- Pd<sub>5</sub>Ni<sub>4</sub> (space group I4/mmm): DFT-PBEsol density 11.01 g/cm^3, mean distance to the closest neighbouring atom 2.590 Å, cell parameter a 7.966 Å, lattice parameter c 3.647 Å, average distance from the Pd site to its 12 nearest neighbors 2.638 Å